First-principles data

- MgBeTe2 (Pmn21, No. 31): r2SCAN and r2SCAN+rVV10 largest electro-optic tensor element rij 0.91 pm/V, maximum electro-optic figure of merit n³r 13.3 pm/V, max. EO figure of merit n³r/εr (εr parallel to the field) 1.67 pm/V